Computed values

1. AuAg [R-3m, rhombohedral]: vdW-DF V/N 18.8 Å3/atom
2. HfZrTi2O8 [Pmm2, orthorhombic]: MACE-MPA-0+D3(BJ) (machine-learned potential) V/N 13.0 Å3/atom